Computed values

Al$_7$BN$_8$ (space group Cm), vanadium-for-Al substitution, on the 4b lattice site at 0.34, 0.24, 0.17 / r²SCAN with HSE06 band edges / ε(1−/0) − E$_v$ 4.23 eV / E$_c$ − ε(1−/0) 0.86 eV / ε(2−/1−) − E$_v$ 4.84 eV / E$_c$ − ε(2−/1−) 0.24 eV
SSe$_3$Zn$_4$ (space group P-43m), Se vacancy, at the chemical potential limit most favorable to the defect / r²SCAN with HSE06 band edges (remark: further charges may be stable) / energy of defect formation with the Fermi level at the gap centre 2.03 eV
Si$_5$Y$_3$ (space group Fdd2), (130) face, Si termination above Y$_6$Si$_8$ / DFT-r2SCAN / Si surface-atom displacement along the outward normal, referenced to the slab center -0.06 Å
Sr3Al3Ge2SbO14 (space group P321), (10-10) surface, ending in O over Sr, from the bulk band edges / DFT-r2SCAN / IP 7.47 eV
scheelite-type CrO$_4$Sr, Sr vacancy, at the chemical potential limit most favorable to the defect / r²SCAN with HSE06 band edges / defect formation energy at the valence band maximum (q = +2) 2.10 eV / defect formation energy at the valence band maximum (q = 0) 4.61 eV / defect formation energy at the valence band maximum (q = -2) 7.32 eV
Ca3Mg3In2Ga (space group P-62m), (10-10) surface, ending in Ca over In / DFT-r2SCAN / work function 3.18 eV
CuGa3As2Te2 (space group P-4m2), Mg on Cu's site / r²SCAN+rVV10 with HSE06 band edges / ε(0/1+) − E$_v$ 0.92 eV / E$_c$ − ε(0/1+) 0.01 eV
1T-NiTe$_2$ (space group P-3m1), (10-10) face, Te termination above Ni / r²SCAN+rVV10 / Te surface-atom displacement along the outward normal, referenced to the slab center -0.14 Å
GeMnS$_4$ (space group C2/m) / r²SCAN+rVV10 / formation energy from the elements -0.54 eV/atom
CaP$_7$ (space group P2$_1$/c), (001) face, CaP termination above 2 P / DFT-r2SCAN / depth of empty surface states below the conduction band minimum 0.47 eV / average surface stress (f$_{xx}$ + f$_{yy}$)/2 (positive in tension) 0.3 N/m
Br$_9$Rb$_3$Sb$_2$ (space group P-3m1), (10-10) face, a half layer of RbBr termination above 2 Br, from the bulk band edges / DFT-HSE06 / E$_{vac}$ − E$_{CBM}$ 3.33 eV
α-Bi$_2$O$_{11}$Ti$_4$, interstitial Ti / r²SCAN with HSE06 band edges (remark: further charges may be stable) / ε(0/4+) − E$_v$ 3.16 eV / E$_c$ − ε(0/4+) 0.44 eV
rock salt LaP (space group Fm-3m), interstitial La / DFT-HSE06 (remark: further charges may be stable) / ε(2+/3+) − E$_v$ 0.13 eV / E$_c$ − ε(2+/3+) 0.00 eV / ε(1+/2+) − E$_v$ 0.13 eV / E$_c$ − ε(1+/2+) 0.00 eV / ε(0/1+) − E$_v$ 0.13 eV / E$_c$ − ε(0/1+) 0.00 eV
Ag$_2$CdS$_4$Sn (space group Pc), S vacancy, 2a site at (0.37, 0.15, 1.0) / DFT-HSE06 (remark: further charges may be stable) / ε(0/2+) − E$_v$ 0.27 eV / E$_c$ − ε(0/2+) 1.32 eV
O$_8$V$_2$W (space group Cm), O vacancy, 2a site at (0.0, 0, 0.62) / r²SCAN with HSE06 band edges (remark: further charges may be stable) / number of unpaired electrons (q = +2) 0.00 / number of unpaired electrons (q = +1) 1
Cr3Ge (space group Pm-3n), (110) surface, ending in half a plane of Ge over Cr / DFT-r2SCAN / work function 4.59 eV
PbSnTe2 (space group R3m), (10-14) surface, ending in Sn over Te, from the bulk band edges / DFT-HSE06 / IP 4.17 eV
Ge$_6$HfMn$_6$ (space group P6/mmm), dilute S dopant / DFT-r2SCAN (remark: it replaces Ge) / ΔH$_{sol}$ at saturation 1.92 eV / ΔV 3.3 Å³ per solute atom
HgZn2Te3 (space group Cc), self-trapped hole / r²SCAN+rVV10 (remark: no self-trapped carrier was found) / energy gain of the trapped state over the delocalized state 0.00 eV
CdZnSi2P4 (space group I-4), C on P's site, in the growth that favours it most / r²SCAN with HSE06 band edges (remark: further charges may be stable) / defect formation energy at the valence band maximum (q = +1) 2.75 eV / defect formation energy at the valence band maximum (q = -1) 2.92 eV
X2-Y2SiO5 (space group C2/c), N on O's site, site 8f at 0.09 0.5 0.14 / DFT-HSE06 / full width at half maximum of the emission band at 300 K for electron capture at charge 0 0.75 eV
HgIn$_4$P$_4$S (space group R3m), Li-for-Hg substitution, at the chemical potential limit most favorable to the defect / r²SCAN+rVV10 with HSE06 band edges / energy of defect formation with the Fermi level at the gap centre 1.06 eV
CCaN$_2$ (space group R-3m), Mn-for-Ca substitution / DFT-HSE06 / ε(0/1+) − E$_v$ 0.75 eV / E$_c$ − ε(0/1+) 4.07 eV
orthorhombic GaLaO$_3$, interstitial O, at the chemical potential limit most favorable to the defect / r²SCAN with HSE06 band edges (remark: further charges may be stable) / defect formation energy at the valence band maximum (q = 0) 3.09 eV / defect formation energy at the valence band maximum (q = -1) 6.40 eV / defect formation energy at the valence band maximum (q = -2) 9.16 eV
MoSeS (space group P-3m1), N on S's site / r²SCAN+rVV10 with HSE06 band edges / number of unpaired electrons (q = 0) 1 / number of unpaired electrons (q = -1) 0.00
double perovskite NdO$_6$SbSr$_2$, (001) face, O termination above 2 Sr, from the bulk band edges / DFT-HSE06 (remark: 4f levels left out) / E$_{vac}$ − E$_{CBM}$ -0.25 eV
Ga$_2$Hf$_3$Zr (space group Fmm2) / DFT-r2SCAN / shortest Ga–Ga bond length 2.66 Å / minimum hafnium–gallium bond distance d$_{min}$ 2.85 Å / minimum zirconium–gallium bond distance d$_{min}$ 2.86 Å
stephanite (Ag$_5$S$_4$Sb), Sn-for-Sb substitution / DFT-HSE06 (remark: further charges may be stable) / ε(1−/1+) − E$_v$ 0.12 eV / E$_c$ − ε(1−/1+) 1.44 eV
Ca$_7$In$_3$O$_2$ (space group Cmmm), (110) face, a half layer of Ca termination above CaO, Ca and In / DFT-r2SCAN / Ca surface-atom displacement along the outward normal, referenced to the slab center -0.07 Å
NbO$_2$ (space group P2$_1$/c), (001) face, O termination above O and Nb / DFT-r2SCAN / magnetic moment within the atomic spheres of the uppermost Nb atoms 0.45 μB
chalcopyrite P$_2$SnZn (space group I-42d), Sb-for-Sn substitution / r²SCAN with HSE06 band edges / ε(0/1+) − E$_v$ 1.18 eV / E$_c$ − ε(0/1+) 0.49 eV / ε(1−/0) − E$_v$ 1.58 eV / E$_c$ − ε(1−/0) 0.09 eV
CIn$_2$La$_6$O (space group Fm-3m), (110) face, a half layer of La termination above La$_2$In$_2$CO / DFT-r2SCAN / La surface-atom displacement along the outward normal, referenced to the slab center -0.19 Å